DFT results

- β-MgMoO4: r2SCAN incompressibility 94 GPa
- Mg4V2O9 (P-3c1): r2SCAN+U incompressibility 169 GPa
- CaMn2Al10 (Fmmm): r2SCAN incompressibility 84 GPa
- stannite Ag2ZnGeS4: r2SCAN+rVV10 incompressibility 70 GPa
- Sc3TiN4 (Cmmm): r2SCAN incompressibility 234 GPa
- CaNi2Si (P6_3/mmc): r2SCAN incompressibility 89 GPa
- Pd2AsTe (P2_1/c): r2SCAN incompressibility 92 GPa
- Ta2Ge (I4/mcm): r2SCAN+rVV10 incompressibility 219 GPa
- La4BiTe7 (P-42m): r2SCAN+rVV10 incompressibility 59 GPa
- WReCoB2 (Imm2): r2SCAN incompressibility 370 GPa
- orthorhombic Y2TiO5 (Pnma): r2SCAN incompressibility 148 GPa
- clinopyroxene CaMnGe2O6: r2SCAN+U incompressibility 101 GPa
- double perovskite LiBa2ReO6 (Fm-3m): r2SCAN+rVV10 incompressibility 100 GPa
- AgMg2GaTe4 (I-42m): r2SCAN+rVV10 incompressibility 43 GPa
- Rh2Ge (Pnma): r2SCAN incompressibility 222 GPa
- Zr2TaC3 (Immm): r2SCAN incompressibility 266 GPa
- Zn2Fe7O12 (I4_1/amd): r2SCAN+U incompressibility 183 GPa
- MgSnAsP (I212121): r2SCAN incompressibility 58 GPa
- Sc3InS6 (R3): r2SCAN+rVV10 incompressibility 89 GPa
- ordered ZnTe0.8Se0.2 (P3m1): r2SCAN+rVV10 incompressibility 54 GPa
- YSc3O6 (Ia-3): r2SCAN+rVV10 incompressibility 178 GPa
- Cu2GeSeS2 (Imm2): r2SCAN incompressibility 76 GPa
- Gd2Ni2O5 (Cc): r2SCAN+U incompressibility 140 GPa
- ordered Ba0.5Sr0.5PbO3 (Fm-3m): r2SCAN incompressibility 125 GPa